Formula, Case, Theory, Remark, Relative energy with respect to the ferroelectric Pca2_1 phase [meV per formula unit]
"monoclinic (P21/c) HfO2 supercell with 12.5 Y atoms per 100 cation sites and 3.12 compensating vacancies per 100 O sites, with the dopants filling consecutive cation planes stacked along [001] of the polar phase", "stress-free, Hf28Y4O62 cell", DFT (r2SCAN), not checked against measurements; a more distorted form of the stress-free polar phase is lower, -36.9
t-Hf0.75Zr0.25O2:Y (P42/nmc) with 12.5% Y on the cation sublattice and 3.12% charge-compensating V_O on the O sublattice, "stress-free, one quasi-random Hf21Zr7Y4O62 cell", DFT (r2SCAN), the same calculation in r2SCAN+rVV10 missed its lab check; the tetragonal cell has distorted in this method, -0.9
Hf0.5Zr0.5O2 in the tetragonal P42/nmc phase with 3.12% scandium and 3.12% phosphorus substitution on the cation sublattice, "stress-free, one quasi-random Hf15Zr15ScPO64 cell", r2SCAN+rVV10, this method missed its lab check, -19.1
"scandium and tungsten co-doped o-ZrO2 (Pbcn), dopant contents 12.5% Sc and 6.25% W of cation sites", "stress-free, one quasi-random Zr26Sc4W2O64 cell", DFT-PBEsol, not checked against measurements, 62.9